{"compound": "MgBa3Ge2(010) surface", "space_group": "Ibam", "system": "t_film = 23.0 Å", "method": "LDA", "remark": "doubtful: it includes the strain energy of another functional's geometry", "surface energy [J/m²]": 0.47}
{"compound": "PtSnTi2S8", "space_group": "P3m1", "system": "neutral Ti-site vacancy (site 1 of 2), periodic cell with 36 atoms", "method": "rev-vdW-DF2", "remark": "doubtful: the moment doesn't fit the electron count, so bands are partly filled on this k-mesh", "net spin moment of the cell [μB]": 0.623, "largest spin moment on one atom [μB]": 0.062}